DFT results

Calculations on ordered Ge1.5Sn1.5N4 [Pm, monoclinic] with PBEsol (remark: doubtful) yield a reciprocal of the direction-averaged inverse hole effective mass of 1.618 m_e.
Calculations on MgGeCS [Pmm2] with PBEsol (remark: doubtful) yield a reciprocal of the direction-averaged inverse hole effective mass of 0.771 m_e.
With r2SCAN, we obtain for ordered Si0.5Ge2.5N4 [R-3m, rhombohedral] a reciprocal of the direction-averaged inverse hole effective mass of 0.768 m_e and a ΔE_mix vs. Fd-3m Si3N4 and Fd-3m Ge3N4 of 5.793 meV/atom.
With PBE, we obtain for Si2P2O [Cmc21, orthorhombic] a reciprocal of the direction-averaged inverse hole effective mass of 0.868 m_e, a Voigt–Reuss–Hill shear modulus of 36.55 GPa and an E_VRH of 83.06 GPa.